Calculated properties

At the HISS level, an O vacancy near the Al₂O₃/In-terminated InP(001) interface (1.1 Å into the amorphous Al2O3 from interface 1, the upper cation-terminated (001) face of InP against Al2O3, at a site bonded to 2 Al + 1 In) (remark: one site in one model; the same calculation in HSE06 missed its lab check) shows a (+1/0) charge transition level above the VBM of InP of 1.38 eV.